r²SCAN run on GaAl4AsSb4 (space group Imm2), at 2 GPa finished: lattice constant a = 4.258 Å, lattice constant b = 21.29 Å, lattice constant c = 5.997 Å, density = 4.519 g/cm³, mean distance to the nearest neighbour = 2.563 Å, shortest distance from Al to its first shell of neighbours = 2.446 Å
HSE06+D3 run on As2SO2 (space group P1), P1 order with 67% unlike pairs finished: lattice constant a = 9.094 Å, lattice constant b = 4.849 Å, lattice constant c = 5.401 Å, density = 3.388 g/cm³, mean distance to the nearest neighbour = 1.878 Å